- Pb5Sn4Te10 (R-3m): r²SCAN density 7.21 g/cm³, cohesive energy 2.98 eV/atom, states at Fermi level 0.508 per eV per atom